DFT results

With r2SCAN+rVV10, we obtain for a 6-atom Al cluster on W(110) (lowest flat-lying form) a shortest Al-Al internuclear distance in the cluster of 2.69 angstrom, a minimum distance to surface W atoms of 2.62 angstrom, a total Bader charge of the cluster of 3.66 e, a total Hirshfeld spin moment of the cluster of 0.0 Bohr magnetons and a binding energy of the cluster to the surface, relative to the free cluster in the same frozen geometry (positive if bound) of 16.94 eV.

Calculations on 2-atom aluminum cluster on the (111) surface of iridium (lowest-energy flat-lying configuration) with r2SCAN+rVV10 yield a shortest Al-Al internuclear distance in the cluster of 2.75 angstrom, a minimum distance to surface Ir atoms of 2.46 angstrom, a total Bader charge of the cluster of 2.78 e, a total Hirshfeld spin moment of the cluster of 0.0 Bohr magnetons and a binding energy of the cluster to the surface, relative to the free cluster in the same frozen geometry (positive if bound) of 7.96 eV.

Calculations on Al_3 cluster on low-cristobalite SiO2(101) with 4.9 single silanol groups per square nanometre (lowest-energy flat-lying configuration) with r2SCAN+rVV10 (remark: may include a change of the surface itself) yield a shortest Al-Al internuclear distance in the cluster of 2.48 angstrom, a minimum distance to surface O atoms of 2.05 angstrom, a total Hirshfeld spin moment of the cluster of 0.7 Bohr magnetons and a binding energy of the cluster to the surface, relative to the free cluster in the same frozen geometry (positive if bound) of 0.88 eV.

Calculations on a 4-atom Al cluster on 4H-SiC(0001), with one H on each top Si atom (lowest heaped or upright form) with r2SCAN+rVV10 yield a shortest Al-Al internuclear distance in the cluster of 2.51 angstrom, a minimum distance to surface H atoms of 1.94 angstrom, a total Bader charge of the cluster of 0.15 e, a total Hirshfeld spin moment of the cluster of 0.0 Bohr magnetons and a binding energy of the cluster to the surface, relative to the free cluster in the same frozen geometry (positive if bound) of 0.38 eV.

Calculations on 5-atom aluminum cluster on the (111) surface of silver (lowest-energy flat-lying configuration) with r2SCAN+rVV10 yield a shortest Al-Al internuclear distance in the cluster of 2.65 angstrom, a minimum distance to surface Ag atoms of 2.61 angstrom, a total Bader charge of the cluster of 2.37 e, a total Hirshfeld spin moment of the cluster of 0.0 Bohr magnetons and a binding energy of the cluster to the surface, relative to the free cluster in the same frozen geometry (positive if bound) of 7.83 eV.

With r2SCAN+rVV10, we obtain for Al_3 cluster on the clean m-HfO2(-111) surface (lowest-energy flat-lying configuration) a shortest Al-Al internuclear distance in the cluster of 2.74 angstrom, a minimum distance to surface O atoms of 1.84 angstrom, a total Bader charge of the cluster of 1.54 e, a total Hirshfeld spin moment of the cluster of 0.7 Bohr magnetons and a binding energy of the cluster to the surface, relative to the free cluster in the same frozen geometry (positive if bound) of 4.79 eV.

With DFT-PBEsol, we obtain for 3-atom aluminum cluster on the (111) surface of rhodium (lowest-energy flat-lying configuration) a shortest Al-Al internuclear distance in the cluster of 2.79 angstrom, a minimum distance to surface Rh atoms of 2.40 angstrom, a total Bader charge of the cluster of 3.49 e, a total Hirshfeld spin moment of the cluster of 0.0 Bohr magnetons and a binding energy of the cluster to the surface, relative to the free cluster in the same frozen geometry (positive if bound) of 10.64 eV.

Calculations on a 5-atom Al cluster on Ta(110) (lowest heaped or upright form) with r2SCAN+rVV10 yield a shortest Al-Al internuclear distance in the cluster of 2.58 angstrom, a minimum distance to surface Ta atoms of 2.66 angstrom, a total Hirshfeld spin moment of the cluster of 0.0 Bohr magnetons and a binding energy of the cluster to the surface, relative to the free cluster in the same frozen geometry (positive if bound) of 12.01 eV.

With r2SCAN+rVV10, we obtain for a 3-atom Al cluster on single-layer hexagonal BN (most stable three-dimensional or standing geometry) a shortest Al-Al internuclear distance in the cluster of 2.49 angstrom, a minimum distance to surface N atoms of 3.23 angstrom, a total Bader charge of the cluster of 0.05 e, a total Hirshfeld spin moment of the cluster of 0.8 Bohr magnetons and a binding energy of the cluster to the surface, relative to the free cluster in the same frozen geometry (positive if bound) of 0.38 eV.

Calculations on a 3-atom Al cluster on bare cubic TaN(100), distorted (lowest flat-lying form) with DFT-PBEsol (remark: a soft, vacancy-free slab, unlike the real crystal) yield a shortest Al-Al internuclear distance in the cluster of 2.98 angstrom, a minimum distance to surface N atoms of 1.94 angstrom, a total Bader charge of the cluster of 1.51 e, a total Hirshfeld spin moment of the cluster of 0.0 Bohr magnetons and a binding energy of the cluster to the surface, relative to the free cluster in the same frozen geometry (positive if bound) of 7.53 eV.

With r2SCAN+rVV10, we obtain for an adsorbed aluminum cluster of 5 atoms on clean MgO(100) (most stable three-dimensional or standing geometry) (remark: the program warned about an electronic state) a shortest Al-Al internuclear distance in the cluster of 2.56 angstrom, a minimum distance to surface O atoms of 1.92 angstrom, a total Bader charge of the cluster of 0.48 e, a total Hirshfeld spin moment of the cluster of 0.5 Bohr magnetons and a binding energy of the cluster to the surface, relative to the free cluster in the same frozen geometry (positive if bound) of 4.13 eV.

With r2SCAN+rVV10, we obtain for 5-atom aluminum cluster on the (110) surface of molybdenum (most stable three-dimensional or standing geometry) a shortest Al-Al internuclear distance in the cluster of 2.56 angstrom, a minimum distance to surface Mo atoms of 2.52 angstrom, a total Hirshfeld spin moment of the cluster of 0.0 Bohr magnetons and a binding energy of the cluster to the surface, relative to the free cluster in the same frozen geometry (positive if bound) of 12.68 eV.